DFT results

rev-vdW-DF2 predicts that the CH3C(C)CH3 adsorbate on Ir(111) has a minimum bond length from adsorbed-species carbon to surface iridium of 2.00 Å and a longest C–C bond in the adsorbed species of 1.51 Å.